{"formula": "bilayer with In2Se3-oct on top of MoO₃", "xc": "r2SCAN+rVV10 with HSE06 band edges", "remark": "unreliable, as it has next to no gap", "CBM of In₂Se₃-oct relative to MoO₃ [eV]": 1.006}
{"formula": "Cu(001) on YTaO4(−111) (M′-fergusonite structure)", "xc": "r2SCAN+rVV10", "remark": "this method failed a lab check: a work of adhesion's change between two substrates", "work of separation W_sep [J/m2]": 0.92, "work of adhesion (capped at twice the metal surface energy) [J/m2]": 0.92, "contact angle θ [degrees]": 123}
{"formula": "tetragonal CdSnAs₂(110)/tetragonal InGaAs₂(100) [zincblende (110)] stack", "xc": "DFT-HSE06", "remark": "not checked against measurements", "VBM of CdSnAs₂ relative to InGaAs₂ [eV]": 0.01, "CBM of CdSnAs₂ relative to InGaAs₂ [eV]": -0.39}
{"formula": "R-3m Sb(0001) on C2/c SnNb2O6(001)", "xc": "r2SCAN+rVV10", "remark": "this method failed a lab check: work of separation", "work of separation W_sep [J/m2]": 0.27}